(11-24) grain-boundary interface in ruthenium by LDA (VASP, on a learned potential's structure) -> grain-boundary energy γ_GB 2.21 J m-2
second configuration of the Cu Σ5(210) GB by PET-MAD (a learned potential) -> grain-boundary energy γ_GB 1.06 J m-2, excess volume V_ex 0.285 angstrom
pristine Σ9(221) Mo GB by r²SCAN -> grain-boundary energy γ_GB 2.27 J m-2, excess volume V_ex 0.272 angstrom, resistance-area product 0.8632 fΩ m²